Task: estimate the r²SCAN result for $\mathrm{Fe_{Rh}}$ in Al$_2$CuRh in P4/mmm (25% Fe doping).
Answer: density of states within about 0.4 eV of the Fermi level 0.320 states/eV per atom, spin polarisation near the Fermi level 0.08 %, net spin moment of the cell 0.727 μB and largest spin moment on one atom 1.283 μB

Task: estimate the GGA-PBE result for Y2AlSi2 in Immm.
Answer: density of states within about 0.4 eV of the Fermi level 0.440 states/eV per atom

Task: estimate the GGA-PBEsol result for VTiNbTaO$_8$ in Cm.
Answer: density of states within about 0.4 eV of the Fermi level 0.370 states/eV per atom, spin polarisation near the Fermi level 56.44 %, largest spin moment on one atom 1.856 μB and energy of mixing from Nb2TiVO8 and Ta2TiVO8 in the Cm structure 0.045 meV/atom

Task: estimate the r²SCAN result for S substituting for N (next to 3 Hf and 3 Zr) in HfZrTiN3 in P3m1 (16.7% S).
Answer: density of states within about 0.4 eV of the Fermi level 0.338 states/eV per atom

Task: estimate the DFT-LDA result for Ta2Cr3NbC6 in Pmmm.
Answer: density of states within about 0.4 eV of the Fermi level 0.626 states/eV per atom, spin polarisation near the Fermi level 38.69 % and largest spin moment on one atom 1.667 μB

Q: What does GFN1-xTB (tight binding) give for $\mathrm{P_{Se}}$ (site 2 of 4) in W$_3$TaSe$_8$ in P-6m2 (4.17% P doping)?
A: The density of states within about 0.4 eV of the Fermi level is 0.373 states/eV per atom.

Q: What does GGA-PBEsol give for a 2D form of ReMo$_2$S$_5$Se (remark: doubtful)?
A: The density of states within about 0.4 eV of the Fermi level is 0.370 states/eV per atom.

Q: What does r²SCAN give for neutral $\mathrm{Va_{V}}$ in C15 V$_2$Ta in Fd-3m (24 atoms/cell)?
A: The density of states within about 0.4 eV of the Fermi level is 1.132 states/eV per atom.

Task: estimate the GGA-PBE result for neutral $\mathrm{Vac_{Mg}}$ in Y$_2$MgGe$_2$ in P4/mbm (30 atoms/cell).
Answer: density of states within about 0.4 eV of the Fermi level 0.394 states/eV per atom

Q: What does GGA-PBEsol give for neutral $\mathrm{Pd_{Ti}}$ in PdTiSi$_2$ in Pmn2$_1$ (32 atoms/cell)?
A: The density of states within about 0.4 eV of the Fermi level is 0.427 states/eV per atom.

Task: estimate the r²SCAN result for $\mathrm{C_{B}}$ (site 2 of 2) in ZnTaB$_4$ in Pmmm (6.25% C doping).
Answer: density of states within about 0.4 eV of the Fermi level 0.170 states/eV per atom

Q: What does PBE+D3(BJ) give for GeSSe in P-3m1?
A: The density of states within about 0.4 eV of the Fermi level is 0.218 states/eV per atom.

Task: estimate the revPBE result for $\mathrm{O_{N}}$ (site 1 of 2) in B$_3$N$_2$P in P3m1 (25% O doping).
Answer: density of states within about 0.4 eV of the Fermi level 0.069 states/eV per atom

Q: What does LAK give for $\mathrm{Si_{As}}$ in Ga$_4$N$_3$As in P3m1 (1 of 4 replaced)?
A: The density of states within about 0.4 eV of the Fermi level is 0.068 states/eV per atom.

Task: estimate the LAK result for Sc substituting for Ta (site 2 of 2) in TiTaNbC3 in P-3m1 (25% Sc).
Answer: density of states within about 0.4 eV of the Fermi level 0.260 states/eV per atom

Q: What does r2SCAN+rVV10 give for LiMg2Pt in R-3m (under +2% of biaxial strain in the (111) plane)?
A: The density of states within about 0.4 eV of the Fermi level is 0.338 states/eV per atom.

Q: What does r²SCAN give for orthorhombic platinum monosilicide?
A: The density of states within about 0.4 eV of the Fermi level is 0.237 states/eV per atom.

Q: What does r²SCAN give for Ru$_2$PS$_2$Br in P2$_1$ (remark: doubtful)?
A: The density of states within about 0.4 eV of the Fermi level is 0.180 states/eV per atom.

Q: What does GGA-PBE give for $\mathrm{Sn_{Al}}$ (site 1 of 4) in ZrHfAl$_4$C$_5$ in Cm (1 of 12 replaced)?
A: The density of states within about 0.4 eV of the Fermi level is 0.101 states/eV per atom.

Q: What does r²SCAN give for $\mathrm{O_{N}}$ (next to 6 Ta) in WTaN$_2$ in Pmm2 (1 of 12 replaced)?
A: The density of states within about 0.4 eV of the Fermi level is 0.415 states/eV per atom.

Task: estimate the GGA-PBEsol result for $\mathrm{Ga_{Al}}$ (next to 6 Al, 6 Ni and 1 Pt) in Al$_4$Ni$_3$Pt in R3 (6.25% Ga doping) (remark: doubtful).
Answer: density of states within about 0.4 eV of the Fermi level 0.261 states/eV per atom

Q: What does PBE+D3(BJ) give for $\mathrm{Se_{S}}$ (site 5 of 6) in SnNbHfS$_6$ in P3m1 (1 of 24 replaced)?
A: The density of states within about 0.4 eV of the Fermi level is 0.243 states/eV per atom.

Task: estimate the DFT-LDA result for hexagonal close-packed zirconium.
Answer: density of states within about 0.4 eV of the Fermi level 1.141 states/eV per atom

Task: estimate the DFT-LDA result for neutral $\mathrm{N_{i}}$ in MgGeNSb in P3m1 (36 atoms/cell).
Answer: density of states within about 0.4 eV of the Fermi level 0.108 states/eV per atom

Q: What does GGA-PBEsol give for C substituting for N in TiN in I4/mmm (under -0.75% of biaxial strain in the (001) plane, 12.5% C)?
A: The density of states within about 0.4 eV of the Fermi level is 0.370 states/eV per atom.

Q: What does LAK give for SnGe in R-3m?
A: The density of states within about 0.4 eV of the Fermi level is 0.023 states/eV per atom.

Task: estimate the GGA-PBE result for SnInAg$_6$ in P4/mmm (remark: doubtful).
Answer: density of states within about 0.4 eV of the Fermi level 0.254 states/eV per atom

Task: estimate the r²SCAN result for $\mathrm{Ag_{Pt}}$ (6-fold site) in Pt$_5$Ba in P6/mmm (6.67% Ag doping) (remark: doubtful: the average over energy may be far from the value at the Fermi level itself, and can even change the other way).
Answer: density of states within about 0.4 eV of the Fermi level 0.638 states/eV per atom

Q: What does GGA-PBEsol give for $\mathrm{B_{C}}$ (3-fold site) in MoSiC$_2$ in R3m (1 of 14 replaced) (remark: doubtful: the average over energy may be far from the value at the Fermi level itself, and can even change the other way)?
A: The density of states within about 0.4 eV of the Fermi level is 0.466 states/eV per atom.

Q: What does GGA-PBE give for $\mathrm{Sc_{Nb}}$ (site 4 of 4) in Nb$_4$Se$_7$Te in P3m1 (1 of 12 replaced)?
A: The density of states within about 0.4 eV of the Fermi level is 0.700 states/eV per atom.

Task: estimate the rev-vdW-DF2 result for $\mathrm{Bi_{Sb}}$ in Au$_5$Sb in R32 (1 of 4 replaced).
Answer: density of states within about 0.4 eV of the Fermi level 0.284 states/eV per atom

Task: estimate the WC result for a neutral Cu vacancy (site 1 of 3) in SnCuO2 in Pm (24-atom cell) (remark: doubtful: the average over energy may be far from the value at the Fermi level itself, and can even change the other way).
Answer: density of states within about 0.4 eV of the Fermi level 0.412 states/eV per atom